Calculations on a Nb-on-Zr substitution in Zr₂RuPt₃Si₄ (P4̄m2, No. 115) (substituted fraction x = 1/8) with HSE03 yield a density of electronic states g(E) within roughly 0.4 eV on either side of the Fermi level of 0.248 states/eV per atom.
With r2SCAN, we obtain for the (010) surface plane of BeZnS₂ (Pmn2₁, No. 31) (14.5 Å thick film) a CBM depth below vacuum of 2.90 eV.